α-cristobalite SiO2(101) slab terminated by single silanols at a coverage of 4.9 nm⁻², reaction O-H* + HfCl4 → O-HfCl3* + HCl, supercell area 1.63 nm², p_gas = 10 Pa by transition-state theory on optB88-vdW//r2SCAN+rVV10 (remark: r2SCAN+rVV10 missed its lab check on sticking probabilities; a higher saddle may lie on the way) => Arrhenius activation energy of the reaction from the adsorbed state at 250 °C 0.23 eV, log10 of the first-order rate constant for reaction of the adsorbed species, in s⁻¹, at 250 °C 10.7, log10 of the reverse rate constant in s⁻¹ at 250 °C 11.9, log10 γ (γ = reaction probability per collision) at 250 °C 0.0